HSE06 ΔSCF on r2SCAN+rVV10 geometries run on OH-terminated m-HfO2(-111) (terminal OH: 2.3 nm⁻², bridging OH: 2.3 nm⁻²), Sn atom (in C6H18N3Sn; bonded to 3 N, and to 2 O of the surface) of the adsorbed product of the step O-H* + Sn(NMe2)4 → O-Sn(NMe2)3* + HNMe2, adsorption density 0.76 nm⁻² (remark: not checked against measurements; the product may have lower forms) finished: chemical shift of the Sn 3d5/2 binding energy relative to Sn bonded to 4 N in gaseous Sn(NMe2)4 = -0.08 eV
HSE06-D3(BJ)//r2SCAN+rVV10 with a ωB97M-V cluster correction run on a-SiO2 (1.4 free OH nm⁻²), etch step (*O)2Si(OH)2 + H2O(g) + H2O(g) → (*O)Si(OH)3 + *OH + H2O(g) (H2O breaking the Si-O back bond, with a second H2O as the proton's relay; once the site has reacted with 1 H2O), at the silicon atom originally bound to oxygen at 1.61, 1.62, 1.63 and 1.63 Å, with the 1.63 Å bond being cleaved, 1.45 nm² slab model (remark: not checked against measurements; one patch of a glass that a learned potential made; one site of one small amorphous model; the surface is metastable, as it has a lower form) finished: co-adsorption energy of the two reactant molecules (negative if bound) = -1.20 eV, ΣE(isolated products) − ΣE(isolated reactants) = -0.12 eV, reaction energy before product desorption (relative to isolated reactants) = -0.56 eV